First-principles data

## silver mercury gallium selenide AgHgGaSe3 (space group Cc, No. 9)
r2SCAN+rVV10 results
electron DOS mass: 0.06 m_0
electron effective mass in the lightest direction: 0.06 m_0
heaviest principal electron mass: 0.08 m_0
energy separation to the next conduction band at the CBM: 1.26 eV
valence-band DOS effective mass: 1.35 m_0
mh* along the lightest direction: 0.59 m_0

## GeAsTe (space group P3m1, No. 156)
r2SCAN, from the optical spectrum results
intraband plasma frequency: 9.31 eV

## CaSiN2 (calcium silicon nitride) (space group Cc, No. 9), gap: G0W0
the Bethe-Salpeter equation (on r2SCAN's bands) results
lowest singlet exciton binding energy from the Bethe–Salpeter equation: 0.632 eV
E(first bright exciton) − E(S1): 75 meV
E(first non-dark singlet) − E(S1): 0.000 meV
first bright exciton's total oscillator strength: 0.65 per nm³
f_osc (first bright exciton, optimal polarization): 1.9 per nm³
energy of the lowest singlet exciton relative to the lowest triplet: 121.2 meV

## lanthanum silver cadmium arsenide LaAgCdAs2 (space group P3m1, No. 156)
HSE06 with spin-orbit coupling results
Eg,dir − Eg (HSE06+SOC): 0.02 eV
SOC-induced band gap narrowing (HSE06): 0.10 eV

## intermetallic NaHgIn2 (space group P4/mmm, No. 123)
r2SCAN results
mass density: 7.70 g/cc
formation energy with respect to competing phases: 62 meV/atom
cohesive energy: 1.74 eV/atom
electronic DOS g(EF): 0.40 per eV per atom

## calcium tin telluride CaSnTe2 (space group R-3m, No. 166)
r2SCAN+rVV10 results
mass density: 5.31 g/cc
formation energy with respect to competing phases: 52 meV/atom
cohesive energy: 3.72 eV/atom

## TaOI2 (space group C2/m)
r2SCAN results
ε∞: 6.47

## BaSrTi2O6 (space group Amm2)
DD-r2SCANH with spin-orbit coupling results
excess of the smallest direct bandgap over the fundamental bandgap at the DD-r2SCANH level: 0.27 eV

## Au3InSb2 (space group P-62m)
r2SCAN+rVV10 results
spectrally averaged (700–1350 nm) volume-normalised absorption of a small nanosphere in water: 3.0 μm² per μm³
spectrally averaged (400–700 nm) volume-normalised absorption of a small nanosphere in water: 14.9 μm² per μm³

## Mg4HfAl3B4 (space group P-6m2)
r2SCAN results
volume: 14.7 Å^3/atom

## Mg5ScAl7Si5N18 (space group P1)
r2SCAN results
remark: without LO-TO splitting
ω_max(Γ): 1013 1/cm

## intermetallic LaTh3 (space group Pm-3m, No. 221)
r2SCAN+rVV10 results
mass density: 10.88 g/cc
formation energy with respect to competing phases: 42 meV/atom
cohesive energy: 5.78 eV/atom
electronic DOS g(EF): 1.14 per eV per atom

## copper beryllium chloride Cu2BeCl4 (space group I-42m, No. 121)
r2SCAN results
magnetic moment per atom: 0.00 μ_B/atom

## Rb2CdCr2O8·2H2O (space group P-1, No. 2)
r2SCAN+rVV10 results
volume: 13.4 Å^3/atom

## MgHfB4 (space group P6/mmm)
r2SCAN results
photon-energy span of the hyperbolic band: 0.00 eV
CIELAB chroma C*ab: 3
L* value: 66
CIELAB red–green component: 3
color coordinate b*: 0.00
minimum plasma energy over polarizations: 4.59 eV

## B2 cesium iodide
HSE06 results
computed energy band gap: 4.96 eV
measured: band gap 6.3 eV (B2 (CsCl-type))